Simulation summary

* NbV2S6 (Cm, #8): rVV10 N(E) within ~0.4 eV of E_F 0.452 states/eV per atom, spin polarization near the Fermi level -36.31 %, G_Hill 26.12 GPa, isotropic Young's modulus in the Voigt–Reuss–Hill (VRH) scheme 66.69 GPa, maximum zone-centre phonon frequency ω_max of the modelled cell 378.8 1/cm, maximum atom-resolved spin moment 0.922 μ_B
* MgMnZn6 (Amm2), (010) surface, 4.1 Å film: HSE06 (remark: doubtful) spin polarization near the Fermi level 2.29 %
* NbVO5 (P-1): r²SCAN enthalpy of formation -2.70 eV/atom
* Rb2ZrCl2I4(001) (C2/m, #12), slab thickness = 19.2 Å: LDA electron affinity χ 3.89 eV
* Cu2ZnAlSe4 (I-42m), Ge substituting for Al, 1 in 4: GGA-PBEsol energy of substitution 1.14 eV
* In3AlSb4 (C2, #5), neutral Al antisite on the Sb site (next to 2 Al and 2 In), 48-atom simulation cell: LAK calculated largest energy gap near the Fermi level 0.626 eV, calculated HOMO-LUMO energy gap ΔE_HL 0.000 eV
* ZrTe2 (R-3m, #166), freestanding sheet, thickness of 4 layers: r2SCAN+D3(BJ)-ATM+SOC calculated band-gap energy 0.00 eV
* TaIrZn2(110) (F-43m, #216), slab thickness = 6.5 Å: r²SCAN workfunction 4.58 eV
* SrMg2P2O8(10-11) (P-3, #147), slab thickness = 7.8 Å: GGA-PBEsol electron affinity χ 2.08 eV
* FrAt(110) (Pm-3m, #221), slab thickness = 9.9 Å: PET-MAD-S 1.6 (machine-learned potential) surface energy σ 0.16 J m-2
* MnPt6Ni5(001) (P2/m, #10), slab thickness = 12.9 Å: r²SCAN N(E) within ~0.2 eV of E_F 0.839 states/eV per atom, spin polarization near the Fermi level -51.70 %, maximum atom-resolved spin moment 3.870 μ_B
* CrTaC2 (R-3m, #166), Mn atom occupying a Cr lattice site, 14.3% Mn-doped: TM N(E) within ~0.4 eV of E_F 0.434 states/eV per atom, spin polarization near the Fermi level 22.40 %, total magnetization of the cell 13.51 μ_B, maximum atom-resolved spin moment 2.306 μ_B
* GaAlSb2(110) (I-42d, #122), slab thickness = 17.4 Å: BLYP calculated direct gap E_g,dir 0.912 eV
* Ti2AlN (P63/mmc), (10-10) surface, 7.7 Å film: GGA-PBEsol N(E) within ~0.2 eV of E_F 0.774 states/eV per atom
* SnGeSiO6 (P312), neutral Li interstitial, 27-atom cell: HSE06 calculated largest energy gap near the Fermi level 4.047 eV, calculated HOMO-LUMO energy gap ΔE_HL 0.000 eV
* VRu2Zn (Fm-3m, #225), neutral Zn antisite on the vanadium site, pure-element reservoirs, 32-atom supercell: r2SCAN+SOC formation enthalpy 1.48 eV
* Hf2SiGeO8 (I-4m2, #119): GGA-PBEsol average volume per atom 11.2 Å^3/atom
* BaCu3O4 (Cmmm, #65), Si atom occupying a Cu lattice site (site 1 of 2), substituted fraction x = 1/12: r2SCAN+rVV10 (remark: doubtful: the moment doesn't fit the electron count, so bands are partly filled on this k-mesh) total magnetization of the cell 3.393 μ_B, maximum atom-resolved spin moment 0.523 μ_B
* ZrMoCr2C2 (P4mm): HSE06 N(E) within ~0.4 eV of E_F 0.446 states/eV per atom
* Al2Se3 (Imm2), (110) surface, 10.9 Å film: HSE06 calculated band-gap energy 3.07 eV; vs observed: bulk Al2Se3 (α): band gap = 3.1 eV
* La4CoTe2(100) (I4/mmm, #139), slab thickness = 12.1 Å: HSE06 calculated band-gap energy 0.00 eV
* Hf3Ir2Au3 (P-62m, #189), Li atom occupying an Au lattice site, substituted fraction x = 1/9: GGA-PBEsol (remark: doubtful) N(E) within ~0.4 eV of E_F 0.495 states/eV per atom
* Ti4CoBi2(101) (I4/mcm, #140), slab thickness = 6.5 Å: r²SCAN workfunction 3.66 eV
* Ba2H3I (P-3m1, #164): GGA-PBEsol calculated largest energy gap near the Fermi level 2.002 eV, calculated HOMO-LUMO energy gap ΔE_HL 2.002 eV